DFT results

compound	symmetry	functional	total DOS at the Fermi energy calculated with SOC [per eV per atom]
orthorhombic Sr2Au4Zn5 intermetallic	Fmmm, No. 69	r2SCAN	0.43